Simulation summary

| compound | symmetry | case | method | remark | result |
|---|---|---|---|---|---|
| amorphous In-Ga-Zn-O (In:Ga:Zn = 10:1:1) | - | O atom (bonded to 3 In; 2.69 Å from the defect) at interstitial H (charge +1; as a hydroxyl; nearest metals In at 2.4 Å, In at 2.6 Å, In at 2.7 Å, In at 2.8 Å and In at 3.1 Å) | DFT (r2SCAN) | not checked against measurements; a learned potential made the glass; without the cell's charged background, about 0.2 eV higher per unit of positive charge; with the core hole its sign may differ | initial-state O 1s binding energy relative to the average for oxygen in the defect-free film -0.21 eV; initial-state chemical shift of the O 1s XPS binding energy from the same atom's defect-free value 0.07 eV |
| non-crystalline Ga-Zn oxide of metal composition Ga:Zn = 1:1 | - | O atom (bonded to 1 Ga and 2 Zn; 3.76 Å from the defect) at interstitial H (charge +1; as a hydroxyl; nearest metals Ga at 2.4 Å, Zn at 2.5 Å, Ga at 2.6 Å, Zn at 3.1 Å and Zn at 3.1 Å) | DFT (r2SCAN) | not checked against measurements; a learned potential made the glass; includes a lasting rearrangement of the glass; without the cell's charged background, about 0.2 eV higher per unit of positive charge; with the core hole its sign may differ | initial-state O 1s binding energy relative to the average for oxygen in the defect-free film 0.07 eV; initial-state chemical shift of the O 1s XPS binding energy from the same atom's defect-free value 0.09 eV |
| Q³ α-cristobalite SiO2(101) surface (4.9 SiOH nm⁻²) | - | band of the symmetric C-H stretch of CH3 bonded to C (3 modes per cell) at the reacting site after the step O-H* + Hf(OEt)4 → O-Hf(OEt)3* + EtOH, cell covering 1.6 square nanometres | r2SCAN+rVV10 | not checked against measurements; the product may have lower forms | infrared intensity per cell for polarization perpendicular to the surface 11 km/mol |
| Ni | Fm-3m | Ag on Ni's site next to a vacancy of Ni, in the lowest form on its migration path | DFT (PBEsol) | the same calculation in RPBE missed its lab check | defect relaxation volume 2.4 Å3 |
| sphalerite-type GaN with Cr occupying 4.17% of the cation sublattice | - | stress-free, Ga46Cr2N48 SQS supercell, one configuration | HSE06 on r2SCAN+rVV10 geometries | this method missed its lab check | calculated band-gap energy (counting any defect levels) 1.67 eV |
| bcc–hcp heterophase boundary joining V(110) to Ru(0001) | - | from bottom to top, strain no more than 2.5%, close-packed rows aligned | LDA + Landauer transport | the same calculation in r2SCAN missed its lab check; an idealized interface; its magnetic state is unsure | specific resistance of the spin-up channel 1.11 fΩ m²; spin-resolved specific resistance (spin down) 1.11 fΩ m² |
| uncovered (111) face of iridium | - | band of the skeletal bend at CH bonded to two C and Ir (mixed with the C-C stretch of CH3 bonded to C; the lower in wavenumber of 2 such; one mode per cell) at the reacting site after the step Pt(MeCp)Me3 → Pt(MeCp)Me2* + Me*, cell covering 1.0 square nanometres | r2SCAN+rVV10 | other bonds also changed, which the equation doesn't show; the product may have lower forms | fraction of the band's vibrational character from the assigned motion 39 % |
| reaction Cu(P(CH3)3)(Cp)* → Cu(cyclo[CCHCHCHCH])(P(CH3)3)* + H* on Al/Cu-terminated θ-CuAl2(101) | - | - | harmonic transition-state theory on RPBE//rev-vdW-DF2 | a bond is so stretched that an adsorbate may be little more than its pieces | log10(kf/s⁻¹) at 200 °C 1.8; log10(kf/s⁻¹) at 300 °C 3.8; log10(kf/s⁻¹) at 400 °C 5.2 |